- Zr$_{2}$Zn$_{3}$Ge (#25): DFT-HSE06 lowest ω$_{opt}$(Γ) (< 0 if imaginary) 81.74 1/cm
- SrAgAl6 (P4/mmm): DFT-PBEsol lowest ω$_{opt}$(Γ) (< 0 if imaginary) 72.44 1/cm, phonon contribution to the basal-plane electrical resistivity at 300 K 14.50 uOhm cm, e-ph resistivity at 300 K (I ∥ c) 25.67 uOhm cm, λ$_{e}$-ph 0.356, electron mean free path at 300 K 11.54 nm
- CaIn$_{2}$O$_{4}$ (#63), +1% biaxial strain in the (100) plane: DFT-HSE06 lowest ω$_{opt}$(Γ) (< 0 if imaginary) 52.25 1/cm
- In$_{6}$PSb$_{5}$ (#21), +4.5% shear strain between [100] and [010]: DFT-PBEsol lowest ω$_{opt}$(Γ) (< 0 if imaginary) 36.33 1/cm
- WMo$_{3}$SSe$_{7}$ (#156), at 1.5 GPa: r2SCAN+D3(BJ) lowest ω$_{opt}$(Γ) (< 0 if imaginary) 20.81 1/cm
- CsCu$_{2}$BiCl$_{6}$ (#148), at 0.5 GPa: DFT-PBEsol lowest ω$_{opt}$(Γ) (< 0 if imaginary) 14.26 1/cm, average electronic part of the relative permittivity 3.688, static refractive index n(0) averaged over directions 1.921, birefringence (n$_{e}$ − n$_{o}$) -0.354
- CaF2-type NiSi$_{2}$: CHGNet 0.3.0 (machine-learned potential) lowest ω$_{opt}$(Γ) (< 0 if imaginary) -172.4 1/cm
- Cd$_{2}$Hg$_{3}$STe$_{4}$ (#8): DFT-r2SCAN lowest ω$_{opt}$(Γ) (< 0 if imaginary) 15.63 1/cm
- BiSbTe$_{3}$ (#10): r2SCAN+D3(BJ) lowest ω$_{opt}$(Γ) (< 0 if imaginary) 34.95 1/cm
- Y$_{6}$InBiO$_{2}$ (#225), -0.5% uniaxial strain along [110]: DFT-r2SCAN lowest ω$_{opt}$(Γ) (< 0 if imaginary) 63.12 1/cm
- Zr$_{2}$CrAu (#225), on the lattice of Zr2MoAu: HSE12s (remark: doubtful) lowest ω$_{opt}$(Γ) (< 0 if imaginary) 82.08 1/cm
- Zn$_{2}$PBr (#115): PET-OMAD-S (machine-learned potential) lowest ω$_{opt}$(Γ) (< 0 if imaginary) 68.90 1/cm
- Zn5STe4 (I-4m2): Stillinger-Weber (force field) lowest ω$_{opt}$(Γ) (< 0 if imaginary) 48.84 1/cm
- YZnNiPb2 (I-4m2): DFT-r2SCAN lowest ω$_{opt}$(Γ) (< 0 if imaginary) -63.84 1/cm
- CdInAsS (#160): WC lowest ω$_{opt}$(Γ) (< 0 if imaginary) 39.44 1/cm
- Cd$_{4}$Zn$_{2}$STe$_{5}$ (#156): PET-OMat-S+D3(BJ) (machine-learned potential) lowest ω$_{opt}$(Γ) (< 0 if imaginary) 18.23 1/cm
- BaSeSO$_{6}$ (#146), +0.8% biaxial strain in the (0001) plane: rVV10 lowest ω$_{opt}$(Γ) (< 0 if imaginary) -26.97 1/cm
- NiAs-type SnCu (#194), +2% biaxial strain in the (0001) plane, other dimensions held: HISS lowest ω$_{opt}$(Γ) (< 0 if imaginary) 87.07 1/cm
- WCu$_{5}$ (#155): EAM (force field) lowest ω$_{opt}$(Γ) (< 0 if imaginary) -31.71 1/cm
- Ga$_{4}$AsSb$_{3}$ (#121): DFT (LDA) lowest ω$_{opt}$(Γ) (< 0 if imaginary) 59.44 1/cm
- BaV$_{2}$O$_{6}$ (#55): DFT-r2SCAN lowest ω$_{opt}$(Γ) (< 0 if imaginary) 54.91 1/cm
- stannite Cu2ZnSiTe4 (I-42m), +0.75% uniaxial strain along [110]: DFT-PBEsol lowest ω$_{opt}$(Γ) (< 0 if imaginary) 52.23 1/cm
- eta-AuSn$_{4}$ (#68), +1.5% uniaxial strain along [100]: DFT-PBEsol lowest ω$_{opt}$(Γ) (< 0 if imaginary) 29.73 1/cm
- BeCdSe2 (Cm), at 1 GPa: DFT-PBEsol lowest ω$_{opt}$(Γ) (< 0 if imaginary) 36.57 1/cm, average electronic part of the relative permittivity 7.024, static refractive index n(0) averaged over directions 2.650